CuIO$_{2}$Sr$_{2}$ (No. 166) was studied in r2SCAN meta-GGA, where its isotropic shear modulus μ (Hill approximation) equals 20.37 GPa, its isotropic Young's modulus in the Voigt–Reuss–Hill (VRH) scheme equals 53.84 GPa, its C$_{11}$ equals 84.28 GPa, its C$_{12}$ equals 39.50 GPa and its C$_{13}$ equals 29.87 GPa. Within SevenNet-l3i5 (machine-learned potential), B$_{4}$TaV$_{3}$ (No. 2) is found to have an isotropic shear modulus μ (Hill approximation) of 152.9 GPa, an isotropic Young's modulus in the Voigt–Reuss–Hill (VRH) scheme of 384.2 GPa, a highest Γ-point phonon frequency of the simulation cell of 719.1 cm^-1, an energy difference ΔE with respect to the Cm ordered configuration of -3.491 meV per atom, a Poisson's ratio from the Hill-averaged bulk and shear moduli of 0.257 and a longitudinal sound velocity v$_{l}$ (polycrystalline) of 7.624 km s⁻¹. Within PET-OMat-S (machine-learned potential), MnRh$_{2}$Se$_{6}$ (No. 12) is found to have an isotropic shear modulus μ (Hill approximation) of 48.47 GPa, an isotropic Young's modulus in the Voigt–Reuss–Hill (VRH) scheme of 120.1 GPa, a Poisson's ratio from the Hill-averaged bulk and shear moduli of 0.238, a longitudinal sound velocity v$_{l}$ (polycrystalline) of 4.440 km s⁻¹, a v$_{t}$ (polycrystal) of 2.602 km s⁻¹ and a Θ$_{D}$ (elastic) of 322.3 K. Hf$_{2}$O$_{6}$SnSr (No. 146) was studied in MACE-MPA-0 (machine-learned potential), where its isotropic shear modulus μ (Hill approximation) equals 26.74 GPa, its isotropic Young's modulus in the Voigt–Reuss–Hill (VRH) scheme equals 68.89 GPa, its C$_{11}$ equals 161.8 GPa, its C$_{12}$ equals 80.41 GPa, its C$_{13}$ equals 37.84 GPa and its C$_{33}$ equals 34.14 GPa. AlBa$_{4}$ (No. 87) (cell parameters taken from Ba$_{4}$Ga) was studied in PET-OMAD-S (machine-learned potential), where its isotropic shear modulus μ (Hill approximation) equals 7.45 GPa, its isotropic Young's modulus in the Voigt–Reuss–Hill (VRH) scheme equals 18.04 GPa, its C$_{11}$ equals 15.12 GPa, its C$_{12}$ equals 7.24 GPa, its C$_{13}$ equals 5.75 GPa and its C$_{33}$ equals 28.62 GPa. AlFSe (No. 2) was studied in r²SCAN+D3(BJ), where its isotropic shear modulus μ (Hill approximation) equals 13.94 GPa, its isotropic Young's modulus in the Voigt–Reuss–Hill (VRH) scheme equals 35.92 GPa and its Poisson's ratio from the Hill-averaged bulk and shear moduli equals 0.288. AlAs$_{2}$Ga$_{2}$P (No. 44) was studied in PET-MAD-S 1.6 (machine-learned potential), where its isotropic shear modulus μ (Hill approximation) equals 42.78 GPa, its isotropic Young's modulus in the Voigt–Reuss–Hill (VRH) scheme equals 106.6 GPa, its Poisson's ratio from the Hill-averaged bulk and shear moduli equals 0.246, its Vickers hardness (empirical model) equals 6.459 GPa, its longitudinal sound velocity v$_{l}$ (polycrystalline) equals 5.394 km s⁻¹ and its v$_{t}$ (polycrystal) equals 3.129 km s⁻¹. SrPtMnGe2 (I-4m2) was studied in MACE-MPA-0 (machine-learned potential), where its isotropic shear modulus μ (Hill approximation) equals 38.91 GPa, its isotropic Young's modulus in the Voigt–Reuss–Hill (VRH) scheme equals 100.1 GPa, its C$_{11}$ equals 138.7 GPa, its C$_{12}$ equals 31.17 GPa, its C$_{13}$ equals 63.76 GPa and its C$_{33}$ equals 108.3 GPa. Within PET-OMat-S (machine-learned potential), TaW2CN2 (P3m1) is found to have an isotropic shear modulus μ (Hill approximation) of 194.2 GPa, an isotropic Young's modulus in the Voigt–Reuss–Hill (VRH) scheme of 491.9 GPa, a C$_{11}$ of 629.7 GPa, a C$_{12}$ of 208.0 GPa, a C$_{13}$ of 196.4 GPa and a C$_{33}$ of 698.2 GPa. BaLiPt (No. 129) was studied in DFT (PBEsol), where its isotropic shear modulus μ (Hill approximation) equals 18.39 GPa, its isotropic Young's modulus in the Voigt–Reuss–Hill (VRH) scheme equals 47.90 GPa, its C$_{11}$ equals 69.92 GPa, its C$_{12}$ equals 33.22 GPa, its C$_{13}$ equals 31.73 GPa and its C$_{33}$ equals 43.21 GPa. Ca2LuPt7P3 (I-4m2) was studied in MACE-MPA-0 (machine-learned potential), where its isotropic shear modulus μ (Hill approximation) equals 40.54 GPa, its isotropic Young's modulus in the Voigt–Reuss–Hill (VRH) scheme equals 110.6 GPa, its C$_{11}$ equals 186.9 GPa, its C$_{12}$ equals 107.6 GPa, its C$_{13}$ equals 101.8 GPa and its C$_{33}$ equals 221.9 GPa. Within Stillinger-Weber (force field), ordered HgS$_{0.5}$Se$_{0.25}$Te$_{0.25}$ (No. 121) is found to have an isotropic shear modulus μ (Hill approximation) of 19.58 GPa, an isotropic Young's modulus in the Voigt–Reuss–Hill (VRH) scheme of 52.63 GPa, a C$_{11}$ of 76.08 GPa, a C$_{12}$ of 46.57 GPa, a C$_{13}$ of 46.61 GPa and a C$_{33}$ of 75.21 GPa. Within PET-OMAD-S (machine-learned potential), ordered Nb$_{0.5}$Ta$_{0.5}$HfSi$_{2}$ (No. 47) is found to have an isotropic shear modulus μ (Hill approximation) of 52.13 GPa, an isotropic Young's modulus in the Voigt–Reuss–Hill (VRH) scheme of 140.6 GPa, a Poisson's ratio from the Hill-averaged bulk and shear moduli of 0.348, a longitudinal sound velocity v$_{l}$ (polycrystalline) of 4.865 km s⁻¹, a v$_{t}$ (polycrystal) of 2.348 km s⁻¹ and a Θ$_{D}$ (elastic) of 309.8 K. Co$_{2}$MoNi$_{3}$ (No. 187) was studied in MACE-MPA-0 (machine-learned potential), where its isotropic shear modulus μ (Hill approximation) equals 76.05 GPa, its isotropic Young's modulus in the Voigt–Reuss–Hill (VRH) scheme equals 204.3 GPa, its C$_{11}$ equals 331.1 GPa, its C$_{12}$ equals 199.4 GPa, its C$_{13}$ equals 131.9 GPa and its C$_{33}$ equals 369.9 GPa. Within DFT (PBEsol), C$_{3}$In$_{3}$Lu (No. 194) is found to have an isotropic shear modulus μ (Hill approximation) of 80.43 GPa, an isotropic Young's modulus in the Voigt–Reuss–Hill (VRH) scheme of 198.4 GPa, a C$_{11}$ of 266.0 GPa, a C$_{12}$ of 96.51 GPa and a C$_{13}$ of 57.66 GPa. Within PET-OMat-S (machine-learned potential), Ir$_{3}$Ni$_{4}$Pd (No. 25) is found to have an isotropic shear modulus μ (Hill approximation) of 103.1 GPa, an isotropic Young's modulus in the Voigt–Reuss–Hill (VRH) scheme of 269.0 GPa, a Poisson's ratio from the Hill-averaged bulk and shear moduli of 0.305, a longitudinal sound velocity v$_{l}$ (polycrystalline) of 4.990 km s⁻¹, a v$_{t}$ (polycrystal) of 2.643 km s⁻¹ and a Θ$_{D}$ (elastic) of 374.9 K.